r2SCAN with HSE06 band edges gives O vacancy in Ba6SnNb4O18 (space group R-3m) (site 18h at 0.16 0.84 0.53) (remark: further charges may be stable) a unpaired electrons (charge +2) of 0.00, a unpaired electrons (charge +1) of 1 and a unpaired electrons (charge 0) of 0.00.

r2SCAN with HSE06 band edges predicts that interstitial Ba in monoclinic Ba2TiO4 (space group P21/c) (remark: further charges may be stable) has a unpaired electrons (charge +2) of 0.00 and a unpaired electrons (charge +1) of 1.